Task: estimate the HSE06+D3(BJ) result for C4F12P2 [P-1] (under an applied pressure of 1 GPa).
Answer: calculated min. direct gap 5.269 eV

Q: What does HISS give for ZnS [P3m1] (+1.6% biaxial strain in the (0001) plane)?
A: The calculated min. direct gap is 3.801 eV.
When unstrained ZnS (β, F-43m) is measured, the band gap is 3.6 eV (0 K).

Q: What does CAM-B3LYP give for AlAs2In3Sb2 [Cmm2] (uniaxial strain ε = -1% along [010])?
A: The calculated min. direct gap is 2.838 eV.

Task: estimate the r2SCAN+D3(BJ)-ATM result for ordered Ca0.25Sr0.75S [P4/mmm] ((100) plane strained biaxially by +1.5%).
Answer: calculated min. direct gap 2.844 eV

Task: estimate the RS-DDH result for ScCuTe2 [P-421m].
Answer: calculated min. direct gap 0.756 eV

Q: What does HISS+SOC give for AlHO3Sr2 [I4mm]?
A: The calculated min. direct gap is 6.713 eV.

Task: estimate the RS-DDH result for Al2BGaP4 [Pmm2] (under an applied pressure of 4.5 GPa).
Answer: calculated min. direct gap 1.489 eV

Task: estimate the GLLB-SC result for AgCl6Cs2Y [Fm-3m] (lattice parameters set to Cs2AgSbCl6 values).
Answer: calculated min. direct gap 6.957 eV

Task: estimate the DFT (r2SCAN) result for BaO6Pt2Sr [Amm2].
Answer: calculated min. direct gap 1.232 eV

Q: What does HISS give for ordered Sn0.3Ge0.1Si0.6 [R3m]?
A: The calculated min. direct gap is 0.747 eV.

Q: What does hybrid DFT (HSE06) give for Cd3STe2 [Imm2] ((001) plane strained biaxially by -2%)?
A: The calculated min. direct gap is 1.320 eV, the strain energy E_s is 3.675 meV atom⁻¹ and the direction-averaged in-plane stress σ_ip (positive for tension) is -0.943 GPa.

Task: estimate the r2SCAN+D3(BJ) result for BiGeSeTe2 [C2] ((001) plane strained biaxially by +1%).
Answer: calculated min. direct gap 0.463 eV

Q: What does r2SCAN0 give for CdHg2STe2 [P3m1]?
A: The calculated min. direct gap is 0.984 eV.

Q: What does evGW0@r2SCAN give for MgCdTe2 [P-4m2] (+1.2% biaxial strain in the (001) plane)?
A: The calculated min. direct gap is 2.727 eV.

Task: estimate the hybrid DFT (HSE06) result for AlAsGa2P2 [Imm2] (+3% biaxial strain in (010), no Poisson relaxation).
Answer: calculated min. direct gap 2.053 eV

Q: What does hybrid DFT (HSE06) give for F6RbScSn [P1]?
A: The calculated min. direct gap is 6.017 eV.